Simulation summary

crystal	symmetry	system	method	result	expt.
MnP-type cobalt monoarsenide	-	-	DFT (PBEsol)	average DOS within approximately ±0.2 eV of the Fermi level 0.624 states/eV per atom; G_H 89.35 GPa; E_VRH 230.1 GPa; VRH Poisson's ratio 0.287; longitudinal wave velocity of the polycrystalline aggregate 5.889 km s⁻¹; shear sound speed (polycrystalline) 3.216 km s⁻¹	-
monoclinic In₂GaAl₃P₆	Cm	-	HSE06@PBE	calculated smallest direct gap 2.312 eV	-
monoclinic Ga₂TiO₅	C2/c	uniaxial strain ε = -0.8% along [010]	DFT (PBE)	E(ε) − E(0) 0.480 meV atom⁻¹; uniaxial stress σ (positive in tension) -1.694 GPa	-
1T-hafnium(IV) sulfide	P3̄m1	-	optB88-vdW	bulk elastic modulus 40 GPa	bulk modulus 31.9 GPa